At the BEEF-vdW level, a Cu_Zn⁰ center in Ti6CuZn (space group P4/mmm) (32-atom supercell, elemental reference states) (remark: doubtful: it includes the strain energy of another functional's geometry) shows a defect formation energy of 0.50 eV.

According to HSE06, a He_i⁰ center in stillwellite-type LaBSiO5 (space group P31) (24-atom supercell, elemental reference states) has a defect formation energy of 1.01 eV.

According to r2SCAN, a V_S⁰ center (next to 2 Pt and 1 Ti) in TiSnPtS6 (space group Cm) (27-atom supercell, elemental reference states) (remark: doubtful: it includes the strain energy of another functional's geometry) has a defect formation energy of 1.69 eV.

According to r2SCAN, a V_C⁰ center (site 1 of 2) in Ta6CoC3S6 (space group C2/m) (32-atom supercell, elemental reference states) has a defect formation energy of 2.42 eV.

According to HSE06, a C_i⁰ center in Co2Pt (space group I4/mmm) (27-atom simulation cell, Pt-rich chemical potentials) (remark: doubtful: it includes the strain energy of another functional's geometry) has a defect formation energy of 2.03 eV.

According to r2SCAN, a V_Ge⁰ center (site 4 of 8) in TaMo2RuGe8 (space group Pm) (24-atom supercell, elemental reference states) has a defect formation energy of 2.74 eV.

At the PBEsol level, a V_Ca⁰ center in CaPtN (space group P42/mmc) (24-atom supercell, elemental reference states) shows a defect formation energy of 3.84 eV.

According to r2SCAN+SOC, a Rh_Au⁰ center in SrRhAuGa2 (space group P4/nmm) (30-atom supercell, elemental reference states) (remark: doubtful: it includes the strain energy of another functional's geometry) has a defect formation energy of -0.01 eV.

According to HSE06, a V_O⁰ center (site 3 of 5) in ScAgH4Cr2O10 (space group P-1) (36-atom supercell, elemental reference states) has a defect formation energy of 1.05 eV.

At the PBEsol level, a V_S⁰ center (site 4 of 5) in Cd7HgS7Se (space group Cm) (32-atom supercell, elemental reference states) shows a defect formation energy of 2.67 eV.

At the PET-OMat-S (machine-learned potential) level, a Sn_Si⁰ center (site 1 of 3) in Sn2Si3 (space group I-4m2) (30-atom simulation cell, Si-rich chemical potentials) shows a defect formation energy of -0.34 eV.

At the MACE-MPA-0 (machine-learned potential) level, a neutral H interstitial in NbWMo2C2 (space group P21) (24-atom cell, from the pure elements) shows a defect formation energy of -0.16 eV.

According to r2SCAN+rVV10+SOC, a Pd_i⁰ center in LaYPd5Ga2 (space group P4/mmm) (36-atom supercell, elemental reference states) (remark: doubtful: it includes the strain energy of another functional's geometry) has a defect formation energy of 0.58 eV.

According to r2SCAN, a V_Pd⁰ center (site 4 of 5) in MnPd12Sb3 (space group P4/mmm) (32-atom supercell, elemental reference states) (remark: doubtful: it includes the strain energy of another functional's geometry) has a defect formation energy of 1.04 eV.

According to HSE06, a V_Sn⁰ center in Cs2SnBr4I2 (space group I4/mmm) (36-atom supercell, elemental reference states) (remark: doubtful: it includes the strain energy of another functional's geometry) has a defect formation energy of 3.93 eV.

At the r2SCAN+SOC level, a H_i⁰ center in Ir2Rh9Pt (space group P4/mmm) (48-atom supercell, elemental reference states) (remark: doubtful: it includes the strain energy of another functional's geometry) shows a defect formation energy of 0.30 eV.

According to PET-MAD-S 1.6 (machine-learned potential), a Nb_Pd⁰ center in NbPd2Al (space group P4/mmm) (32-atom supercell, elemental reference states) has a defect formation energy of 1.62 eV.

According to PET-OMAD-S (machine-learned potential), a V_Zr⁰ center (6-fold site) in Zr4ZnN3 (space group P63/mmc) (48-atom supercell, elemental reference states) has a defect formation energy of 4.34 eV.

According to SevenNet-0 (machine-learned potential), a neutral O interstitial in SnS (space group P21/m) (32-atom cell, Sn-rich) (remark: doubtful: it includes the strain energy of another functional's geometry) has a defect formation energy of -0.55 eV.

At the r2SCAN level, an In_i⁰ center in LaAu3In4 (space group P4/mmm) (32-atom supercell, elemental reference states) shows a defect formation energy of 1.29 eV.

At the MACE-MPA-0 (machine-learned potential) level, a Mg_Co⁰ center in MgCoNi2C (space group P4/mmm) (30-atom supercell, elemental reference states) shows a defect formation energy of 0.75 eV.

At the BEEF-vdW level, a V_Ti⁰ center in titanium monotelluride (space group I41md) (36-atom simulation cell, Te-rich chemical potentials) shows a defect formation energy of -0.10 eV.

At the PET-MAD-S 1.6 (machine-learned potential) level, a V_Rh⁰ center in PdRh2S4 (space group I41/amd) (28-atom supercell, elemental reference states) shows a defect formation energy of 3.44 eV.

At the SG4 level, a V_Mo⁰ center (site 3 of 3) in NbMo5 (space group C2/m) (36-atom simulation cell, Nb-rich chemical potentials) (remark: doubtful: it includes the strain energy of another functional's geometry) shows a defect formation energy of 3.89 eV.